DFT results

At the harmonic transition-state theory on r²SCAN+rVV10//rev-vdW-DF2 level, the reaction Si3H8* + F* → SiH3SiH2SiH2* + HF* on Si-terminated MnP-type RhSi(011) (axes b < a < c) precovered with 10.1 F per nm² (supercell area of 1.58 nm²) (remark: the same calculation in rev-vdW-DF2 missed its lab check on clean surfaces' barriers; the surface itself rearranges; the layer rearranges into a lower form than its reference; the layer has a lower arrangement that the search missed; may include a further rebuilding of the surface; only an estimate, as no saddle converged) shows a log10 of the forward reaction rate per site in s⁻¹ at unit coverages and 200 °C of -12.9, a log10 of the forward reaction rate per site in s⁻¹ at unit coverages and 300 °C of -8.1 and a log10 of the forward reaction rate per site in s⁻¹ at unit coverages and 400 °C of -4.7.
According to transition-state theory on PBEsol with r²SCAN+rVV10's prefactor, a V adatom on W(100) (remark: the same calculation in r2SCAN+rVV10 missed its lab check on barriers; the prefactor is assumed, and may be tenfold off) has an exchange frequency per pathway with a surface atom at 25 °C of 3.6e-22 s⁻¹, an exchange frequency per pathway with a surface atom at 100 °C of 2.9e-15 s⁻¹, an exchange frequency per pathway with a surface atom at 250 °C of 2.1e-07 s⁻¹ and an exchange frequency per pathway with a surface atom at 400 °C of 0.0049 s⁻¹.
At the optB88-vdW on rev-vdW-DF2 geometries level, an ordered monolayer of the phosphonic acid C8H19O3P (R-PO(OH)2 → RPO3* + H2, R = octyl) on clean (110) facet of NiAl (coverage 3.46 molecules nm⁻², 2 per surface cell) (remark: not checked against measurements; noisy by about 0.05 eV) shows a work function Φ of the uncoated substrate of 4.89 eV.
At the r²SCAN level, vacancy-mediated Os diffusion in Pd$_2$Si (P$\bar{6}$2m) (replacing palladium, with a palladium-site vacancy as its partner) shows a Bader charge of Os in the lowest-energy configuration of -1.41 e, a magnetic moment of the osmium atom in the minimum-energy configuration of 0 Bohr magnetons, a relaxation volume in the lowest-energy state of -5.4 Å³, a closest Os-Si contact in the lowest-energy structure of 2.33 Å and a closest Os-Pd contact in the lowest-energy structure of 2.90 Å.
According to r²SCAN+rVV10, the band of the O-H stretch of weakly hydrogen-bonded OH bonded to Si (the higher in wavenumber of 2 such; 2 modes per cell) at the reacting site before the step O-HfCl3* + O → O-HfOCl2* + Cl (earlier: HfCl4 binds at O-H and loses Cl as HCl) on SiO$_2$(101) (α-cristobalite, 4.9 single silanols/nm²) (1.6 nm² surface cell) (remark: such values missed their lab check in r2SCAN+rVV10) has a position of the band's lowest-lying mode in the harmonic approximation of 3776 cm^-1 and a harmonic vibrational frequency of the band's highest mode of 3783 cm^-1.
According to HISS, C-on-Si substitution near the SiO$_2$/4H-SiC interface in polar-face model 3 (1.7 Å into amorphous SiO$_2$ from interface 1 (Si face, (0001), of 4H-SiC), site bonded to 4 O) (remark: one site in one model; shallow levels aren't counted) has a lowest-energy charge state throughout the 4H-SiC gap of 0.00 e.
At the HSE06 ΔSCF on r²SCAN+rVV10 geometries level, a C atom (bonded to H, 2 C and Hf; one of 5 alike) of intact adsorbed HfCp(NMe2)3 on F–Si(100)(2×1) with one Si–F bond per dimer atom (surface concentration Γ = 0.85 nm⁻²) (remark: its lab check passed, but had no case like this; partly dissociated, with a bond stretched by over 18%; at best metastable, as a reacted form is lower) shows a C 1s core-level binding energy (CLBE, from the surface's pre-adsorption vacuum level, aligned to one measured peak) of 290.67 eV.
According to HSE06-D3//r²SCAN+rVV10, Ru(acac)3 adsorbed on Si0.5Ge0.5(100)-(2×1), with one H on each dimer atom (molecularly adsorbed at 0.41 per nm²) (remark: not checked against measurements; one random arrangement of the alloy) has a ΔE$_{ads}$ (negative means binding) of -0.88 eV.
At the r²SCAN on r²SCAN+rVV10 geometries level, reacted SiMe3(OMe) (split into C3H9Si (on O) and CH3O (on Zr)) on clean monoclinic ZrO$_2$($\bar{1}$11) surface (surface concentration Γ = 0.75 nm⁻²) (remark: other products may be lower) shows an adsorption-induced vacuum level shift ΔE$_{vac}$ (relative to the surface without adsorbate) of -0.60 eV.
At the PBEsol ΔSCF on r²SCAN+rVV10 geometries level, a Cl atom (bonded to 2 Zn of the surface) of reacted SiH2Cl2 (split into ClFH2Si (with F from the slab, with no bond to the surface) and Cl (on Zn)) on fluorinated wurtzite-phase ZnO(10$\bar{1}$0) carrying 11.9 F/nm² (surface concentration Γ = 0.75 nm⁻²) (remark: not checked against measurements; the surface is metastable, as it has a lower form; other products may be lower) shows a Cl 2p3/2 BE shift (reference: Cl attached to Si in SiH$_2$Cl$_2$ vapor) of -1.12 eV.
At the DD-PBE0 on HSE06 geometries level, a pair made of an Al substitutional on Hf and a Li interstitial defect in monoclinic HfO$_2$ (P2$_1$/c) (charge +1, spin 1/2, about C1 symmetry, nucleus: Li with 5 O at 1.88 to 2.08 Å, 1 Al at 2.41 Å and 2 Hf at 2.76 to 2.84 Å, part of the defect, 1.92 Å from the atom with the most spin) shows an a$_{iso}$(⁷Li) of -2.38 MHz, an anisotropic ⁷Li hyperfine constant b (A∥ = a + 2b) of 1.97 MHz, a ⁷Li quadrupolar coupling constant C$_Q$ of 0.16 MHz and a local spin population from Voronoi analysis of -0.004 electrons.
According to rev-vdW-DF2, the reaction of adsorbed cyclo[CCH$_2$CH$_2$CCHCH$_2$CHCH] with adsorbed O to adsorbed cyclo[CCCH$_2$CH$_2$CCHCH$_2$CH] and OH on Ir(100) (remark: not checked against measurements) has a reaction energy for separately adsorbed reactants and products of -0.50 eV.